DFT results

According to G0W0@r2SCAN, before the exciton, LiPbBr3 in R3c has a theoretical G₀W₀ quasiparticle gap (excitonic effects neglected) of 5.18 eV.

At the G0W0@r2SCAN, before the exciton level, CaIn₂O₄ in No. 227 shows a theoretical G₀W₀ quasiparticle gap (excitonic effects neglected) of 3.99 eV.